{"formula": "m-zirconium oxide", "case": "complex of F at the O position and a Zr-site vacancy, q = -3, 3-fold coordinated O site, host O–Zr bond lengths 2.05–2.16 Å", "xc": "r²SCAN", "Bader charge of one O atom 3.6 Å from the defect center (lower value of the 2 types at that distance) [e]": -1.37, "q_Bader(O) for one atom 3.6 Å from the defect center (higher of 2 distinct values at this distance) [e]": -1.31}
{"formula": "m-hafnium dioxide", "case": "Hg at the Hf position, charge -2, atom: O with 2 Hf at 1.96 to 2.05 Å and 1 Hg at 2.22 Å, 2.2 Å from the defect", "xc": "r²SCAN", "QTAIM atomic charge of O in the ground state [e]": -1.22, "O Bader charge variation ΔQ with respect to the perfect lattice [e]": 0.07}
{"formula": "α-quartz silicon dioxide", "sg": "No. 154", "case": "complex of Sn at the Si position and the O self-interstitial, charge -2, atom: O with 2 Si at 1.81 to 1.90 Å, 1 Sn at 2.04 Å and 1 O at 2.25 Å, part of the defect", "xc": "r²SCAN", "QTAIM atomic charge of O in the ground state [e]": -1.51, "O Bader charge variation ΔQ with respect to the perfect lattice [e]": 0.11}
{"formula": "InGaZnO4 (IGZO)", "sg": "No. 10", "case": "complex of Al at the Zn position and the O self-interstitial, row-ordered Ga/Zn, charge state -1, at the O site coordinated by 2 Ga (1.89–1.90 Å) and 2 Zn (1.99–2.34 Å)", "xc": "r²SCAN", "net Bader charge of one oxygen atom located 5.7 Å from the centre of the defect [e]": -1.32}